A substrate-free layer, 0.42 nm thick, parallel to the (110) plane of Al in Fm3̄m (thickness of 3 atomic planes) was studied in PBEsol on rescaled r2SCAN geometries (remark: not checked against measurements), where its energy ΔE above the bulk crystalline phase (T = 0 K) equals 0.537 eV/atom and its effective surface energy γ_eff at 0 K (excess energy per nominal area) equals 1.13 J/m².
A substrate-free layer, 4.12 nm thick, parallel to the (0001) plane of WC in P6̄m2 (29 atomic planes thick, tungsten outermost on each side) was studied in DFT-r2SCAN (remark: not checked against measurements), where its excess energy with respect to bulk at 0 K with metallic tungsten as the reference for surplus atoms equals 0.112 eV/atom and its nominal-area surface energy γ (0 K, excess atoms at the chemical potential of bulk W metal) equals 3.55 J/m².